First-principles data

Formula, Symmetry, Case, Theory, Remark, Formation energy [eV per atom]
monoclinic Ti₃S₄Te₂, "C2/m, #12", -, r2SCAN+D3(BJ), -, -1.3
monoclinic Cs₂Cu₂Cd₂SeS₃, "Cm, #8", -, LDA, -, -0.7
monoclinic AlB₄N₄P, "Cm, #8", -, RPA@r2SCAN, -, -0.8
YMoN3, C2/c, -, WC, doubtful: it includes the strain energy of another functional's geometry, -1.0
monoclinic BiSbSi₂O₇, "C2, #5", -, PBEsol, -, -2.2
cubic Ca₆Si₂NF, "Fm-3m, #225", -, r²SCAN, -, -1.2
monoclinic CaPb₂O₂Cl₂, "C2/m, #12", "freestanding sheet, 1L nanosheet", r2SCAN+rVV10, -, -1.9
cubic Mn₃V₃Si₂, "Pn-3m, #224", -, WC, doubtful: it includes the strain energy of another functional's geometry, -0.3
cubic Ca₄MgAu, "F-43m, #216", -, PBEsol, -, -0.3
monoclinic AuInTe₂, "P2₁, #4", -, r²SCAN, doubtful: it includes the strain energy of another functional's geometry, -0.2
monoclinic Na₂ScSbSe₂S₂, "P2/m, #10", -, vdW-DF, -, -1.3
trigonal TaNbAgS₄, "P3m1, #156", "freestanding sheet, 1L nanosheet", MACE-MPA-0 (machine-learned potential), doubtful: it includes the strain energy of another functional's geometry, -0.9
MgZnS2, Pnma, -, r²SCAN, -, -1.3
ZrNb2C3, Immm, -, PET-OMAD-S (machine-learned potential), -, -0.8
hexagonal V₄AuC₃, "P6₃/mmc, #194", -, PBEsol, -, -0.5
triclinic MgHg₂Se₂S, "P1, #1", -, LDA, -, -0.7